DFT results

DD-PBE0 on HSE06 geometries run on monoclinic HfO2 (P21/c), La on Hf's site next to Ta on Hf's site, charge +1, spin 1/2, about C1 symmetry, nucleus: Ta with 7 O at 1.89 to 2.23 Å, part of the defect, 3.91 Å from the atom with the most spin (remark: transition-metal guests' couplings missed their lab check; the isotropic part lacks core polarization) finished: axial ¹⁸¹Ta hyperfine coupling b (A∥ = a + 2b) = 0.09 MHz